Calculated properties

Within r²SCAN+rVV10, lutetium oxybromide (LuOBr) [P4/nmm] is found to have a B0 of 43 GPa. PbHgF₆ [Amm2] was studied in r2SCAN meta-GGA, where its B0 equals 93 GPa. lithium hexafluoroarsenate (LiAsF₆) [R3̄] was studied in r²SCAN+rVV10, where its E_form equals -2.63 eV atom⁻¹. VPS4 [C2/m] was studied in r²SCAN linear response, where its Curie-Weiss temperature from linear response equals -91 K. Ca₂CoO₄ [I4/mmm] (transition: Néel) was studied in PBE force theorem, Monte Carlo, where its antiferromagnetic ordering temperature T_N (force theorem) equals 324 K. Within r²SCAN+rVV10, Ba₂(CN₂)Cl₂ [C2/m] is found to have an E_form of -1.88 eV atom⁻¹. MgMnNi₆ [Fm3̄m] was studied in r2SCAN meta-GGA, where its crystal density equals 7.88 g/cm³, its E_coh equals 4.22 eV atom⁻¹ and its density of states at the Fermi level equals 0.495 per eV per atom. In the lab, CrN (B1-NaCl, Fm-3m) shows a Young's modulus of 400 GPa. Within r2SCAN meta-GGA, chromium mononitride (CrN) [P6₃/mmc] is found to have a G of 199 GPa and a Young's modulus E of 478 GPa.